At the PBEsol level, the band of the symmetric Mo-O stretch of OH bonded to three Mo (one mode per cell) at the reacting site after the step H2O → OH* + H* (H2O dissociates at a bond to H) on Mo(110)-(2×1)-O surface, 0.5 ML O in threefold hollows (1.1 nm² cell) (remark: the product may have lower forms) shows a ⟨d⟩ of the stretching bonds of 2.123 Å.
At the r2SCAN+rVV10 level, the band of the Si-H stretch of SiH bonded to three Si (one mode per cell) beside the reacting site before the step H2O(g) → OH* + H* (at the two atoms of one dimer (bare Si and bare Ge)) on (001) face of silicon (2×1 structure, rest of the surface covered with H) (2.4 nm² cell) shows a ⟨d⟩ of the stretching bonds of 1.493 Å and a Cartesian interatomic force constant along the bond of 16.1 eV/Å².
At the PBEsol level, the band of the C-H stretch of CH3 bonded to Ru and Si (the higher in wavenumber of 2 such; 2 modes per cell) at the reacting site before the step SiMe3* → SiMe2* + Me* (earlier: SiMe3(NMe2) dissociates at its bond to NMe2) on adsorbate-free Ru(0001) (1.0 nm² cell) shows a ⟨d⟩ of the stretching bonds of 1.103 Å.
According to PBEsol, the band of the Si-O stretch of OH bonded to Si (the higher in wavenumber of 2 such; one mode per cell) at the reacting site after the step O-Ru(EtCp)* + N2H4 → O-Ru(NHNH2)* + EtCpH (earlier: Ru(EtCp)(dmpd) binds at O-H and loses dmpd as Hdmpd; dmpd = 2,4-dimethylpentadienyl) on (101) surface of α-cristobalite SiO2 with 4.9 Q³ silanols/nm² (1.6 nm² cell) (remark: the product may have lower forms) has a ⟨d⟩ of the stretching bonds of 1.613 Å.